Al1 B1 Sb2 (R3m), (0001)-plane biaxial strain: +1% / MACE-MPA-0 (machine-learned potential) / strain energy 1.242 meV/atom / mean in-plane normal stress in the tension-positive convention 0.839 GPa
CuAu-ordered GaAlN2, [001] axis strained uniaxially by -1% / PET-OMat-S (machine-learned potential) / strain energy 0.608 meV/atom / longitudinal stress in uniaxial tension (+) or compression (−) -1.753 GPa
C4 Pb1 Si3 (P3m1), uniaxial ε_[11-20] = +1.5%, ε⊥ = 0 / MACE-MPA-0 (machine-learned potential) / strain energy 2.828 meV/atom / longitudinal stress in uniaxial tension (+) or compression (−) 4.776 GPa
Hf2TiIrSi4 (Pm), -1.5% uniaxial strain along [010] / PET-OMAD-S (machine-learned potential) / strain energy 0.098 meV/atom / longitudinal stress in uniaxial tension (+) or compression (−) -0.327 GPa
Ag2 Ni1 Sn1 (Pm), (001)-plane biaxial strain: +2.4% / SevenNet-0 (machine-learned potential) / strain energy 3.884 meV/atom / mean in-plane normal stress in the tension-positive convention 1.443 GPa
Ba3 Hf2 O9 Zr1 (P4/mmm), under biaxial strain of +1% in the (001) plane, other dimensions fixed / PBEsol / strain energy 3.371 meV/atom / mean in-plane normal stress in the tension-positive convention 4.016 GPa
Cd1 F4 Mg1 (Cmmm), (001)-plane biaxial strain: -0.5% / PBE / strain energy 0.281 meV/atom / mean in-plane normal stress in the tension-positive convention -0.645 GPa
N2 O1 Si1 Ti1 (Cc), (001)-plane biaxial strain: +2.4% / LDA / strain energy 10.09 meV/atom / mean in-plane normal stress in the tension-positive convention 4.958 GPa
RuNiAl2 (P4/mmm), +1.6% uniaxial strain along [001], other dimensions held / PET-OMat-S (machine-learned potential) / strain energy 2.956 meV/atom / longitudinal stress in uniaxial tension (+) or compression (−) 4.435 GPa
Mo1 O6 W1 (Fm-3m), (001)-plane biaxial strain: +3% / PW91 / strain energy 39.52 meV/atom / mean in-plane normal stress in the tension-positive convention 14.73 GPa
Cd1 S1 Se1 Zn1 (P3m1), uniaxial ε_[0001] = +3.6%, ε⊥ = 0 / Stillinger-Weber (force field) / strain energy 11.58 meV/atom / longitudinal stress in uniaxial tension (+) or compression (−) 4.282 GPa
MnFe3 (Pm-3m), +1% biaxial strain in the (001) plane / MACE-MPA-0 (machine-learned potential) / strain energy 1.269 meV/atom / mean in-plane normal stress in the tension-positive convention 1.804 GPa
Mg1 Zn1 (P63/mmc), under biaxial strain of +2% in the (0001) plane, other dimensions fixed / CHGNet 0.3.0 (machine-learned potential) / strain energy 4.206 meV/atom / mean in-plane normal stress in the tension-positive convention 1.660 GPa
Pb2GaNbO6 (P4/mmm), +1% biaxial strain in the (100) plane / MACE-MPA-0 (machine-learned potential) / strain energy 2.282 meV/atom / mean in-plane normal stress in the tension-positive convention 2.717 GPa
HfZr3O8 (P-4m2), +1.5% biaxial strain in the (100) plane / AM05 / strain energy 4.114 meV/atom / mean in-plane normal stress in the tension-positive convention 3.782 GPa
Nb1 S1 Se1 (P-6m2), (0001)-plane biaxial strain: -0.75% / PBE+D3(BJ) / strain energy 1.633 meV/atom / mean in-plane normal stress in the tension-positive convention -1.620 GPa
Al1 Ga3 P4 (P-43m), under biaxial strain of +3% in the (001) plane, other dimensions fixed / GFN1-xTB (tight binding) / strain energy 18.08 meV/atom / mean in-plane normal stress in the tension-positive convention 4.064 GPa
S1 Se1 Sn1, two-dimensional (2D) nanosheet, +1.5% in-plane uniaxial strain perpendicular to the shortest lattice vector / vdW-DF2 / strain energy 1.527 meV/atom / uniaxial membrane stress (negative in compression) 0.700 N/m
O6 Ru1 Sr2 Ti1 (P4/mmm), [100] axis strained uniaxially by +1.5% / SevenNet-l3i5 (machine-learned potential) / strain energy 1.682 meV/atom / longitudinal stress in uniaxial tension (+) or compression (−) 2.902 GPa
Lu2AsPO8 (I-4m2), +0.8% biaxial strain in the (100) plane / SevenNet-0+D3(BJ) (machine-learned potential) / strain energy 1.696 meV/atom / mean in-plane normal stress in the tension-positive convention 2.773 GPa
Hf1 O6 Pb2 Ta1 (P4/mmm), under biaxial strain of +1% in the (001) plane, other dimensions fixed / PET-OMAD-S (machine-learned potential) / strain energy 3.588 meV/atom / mean in-plane normal stress in the tension-positive convention 4.146 GPa
magnesium metatitanate (C2/m), (001)-plane biaxial strain: +1% / MACE-MPA-0+D3(BJ) (machine-learned potential) / strain energy 1.894 meV/atom / mean in-plane normal stress in the tension-positive convention 2.725 GPa
Hg1 Se2 Zn1 (P3m1), under biaxial strain of +1.6% in the (0001) plane, other dimensions fixed / Stillinger-Weber (force field) / strain energy 5.862 meV/atom / mean in-plane normal stress in the tension-positive convention 2.246 GPa
Fe1 Na4 O3 (Cc), [001] axis strained uniaxially by +2% / PET-OMat-S (machine-learned potential) / strain energy 1.132 meV/atom / longitudinal stress in uniaxial tension (+) or compression (−) 1.153 GPa
Ba2 Co1 Hg1 O4 (P4/mmm), uniaxial ε_[100] = +1.5%, ε⊥ = 0 / PET-OMat-S (machine-learned potential) / strain energy 1.299 meV/atom / longitudinal stress in uniaxial tension (+) or compression (−) 1.431 GPa
N2 Nb1 Ta1 (Pmma), uniaxial ε_[010] = +1%, ε⊥ = 0 / PET-OMat-S (machine-learned potential) / strain energy 1.806 meV/atom / longitudinal stress in uniaxial tension (+) or compression (−) 5.318 GPa
hafnium mononitride (P63/mmc), (0001)-plane biaxial strain: -1.5% / PET-MAD-S 1.6 (machine-learned potential) / strain energy 8.841 meV/atom / mean in-plane normal stress in the tension-positive convention -8.607 GPa
Ni1 Si8 Ti7 (Cm), under biaxial strain of +1.6% in the (100) plane, other dimensions fixed / MACE-MPA-0 (machine-learned potential) / strain energy 6.985 meV/atom / mean in-plane normal stress in the tension-positive convention 4.663 GPa
As2 In4 P1 Sb1 (P-42m), (110)-plane biaxial strain: -1% / GFN1-xTB (tight binding) / strain energy -8.274 meV/atom / mean in-plane normal stress in the tension-positive convention 1.794 GPa
Al2 Fe1 La3 O9 (P4/mmm), (001)-plane biaxial strain: -1% / MACE-MPA-0 (machine-learned potential) / strain energy 2.521 meV/atom / mean in-plane normal stress in the tension-positive convention -3.583 GPa
Nb1 Si8 Ti1 V2 (Pmm2), (001)-plane biaxial strain: +2% / PET-OMat-S (machine-learned potential) / strain energy 10.52 meV/atom / mean in-plane normal stress in the tension-positive convention 5.894 GPa
Ge1 O4 Si1 (Cmmm), [100] axis strained uniaxially by +0.5% / rigid-ion Morse (force field) / strain energy 0.236 meV/atom / longitudinal stress in uniaxial tension (+) or compression (−) 1.683 GPa